Computed values

Formula, Symmetry, System, Theory, Remark, ²⁹Si isotropic hyperfine coupling constant [MHz], A_dip(²⁹Si) (A∥ = A_iso + 2A_dip) [MHz]
diamond cubic Si, "Fd-3m, no. 227", "Au_Si–C_i center, charge -2, spin 1/2, about Cs symmetry, nucleus: Si with 1 C at 1.86 Å, 3 Si at 2.30 to 2.49 Å and 1 Au at 2.42 Å, 1.86 Å from the atom with the most spin", r²SCAN on HSE06 geometries, another electronic state than HSE06's; the isotropic part lacks core polarization, 25.9, -0.07